DFT results

compound  functional  remark  result
NiAl(110) on TaN(11−20) (ε-TaN structure)  r2SCAN+rVV10  -  ideal work of separation (W_sep) 1.98 J m⁻²; effective work of adhesion min(W_sep, 2γ_metal) 1.98 J m⁻²; contact angle θ 90 °; metal–substrate distance 1.74 angstrom
zirconium monogermanide (110)/InGaSb2(100) [zincblende (110)] junction  r2SCAN+rVV10  this method failed a lab check: work of separation  separation work 1.22 J m⁻²
Pm-3m MgPd(111) on Fddd TiGe2(010)  r2SCAN+rVV10  -  separation work 2.32 J m⁻²; smallest cross-interface atomic separation 2.29 angstrom; contact potential difference Φ(MgPd) − Φ(TiGe2) -0.20 eV
I4/mmm MoSi2(001) on R-3m AgScO2(01-12)  r2SCAN+rVV10  -  smallest cross-interface atomic separation 1.70 angstrom; interfacial dipole energy 1.26 eV
La0.8Zr0.2O0.97N0.42 on gallium nitride  r2SCAN  a learned potential made the glass  volumetric mass density of the gate dielectric 5.810 g/cc; electronic dielectric constant of the gate insulator 4.971
silicon(001) with a pentatantalum trisilicide overlayer, with Al segregated at the interface  r2SCAN  -  interfacial energy 1.55 J m⁻²
F-43m TiPtSn(100) on I-4m2 KGa3(112)  r2SCAN+rVV10  -  separation work 1.82 J m⁻²; smallest cross-interface atomic separation 2.50 angstrom; interfacial dipole energy 0.76 eV
niobium ditelluride (10-1)/lanthanum hafnate (110) junction  r2SCAN+rVV10  -  smallest cross-interface atomic separation 1.86 angstrom; interfacial dipole energy 1.26 eV